{"compound": "O vacancy holding two H in amorphous InGaZnO4", "method": "HSE06 (relaxed in HSE06)", "remark": "a learned potential made the glass; not checked against measurements; the RPA puts such levels lower in energy; some of its traps are shallow in r2SCAN, and may ionise in a larger cell", "std. dev. of the charge-state transition level ε(+2/0) over sites [eV]": 0.22, "site-to-site variation (standard deviation) of the +2/0 level, after any energetically favourable hop at each charge [eV]": 0.28}